Compound; Space group; Functional; Remark; CuInSnO₄–CuInHfO₄ mixing energy (Imma endmembers as reference) [meV/atom]
orthorhombic Cu₂In₂HfSnO₈; Imm2, orthorhombic; MACE-MPA-0 (machine-learned potential); doubtful: the cell and its end members may not have kept one structure; 55.08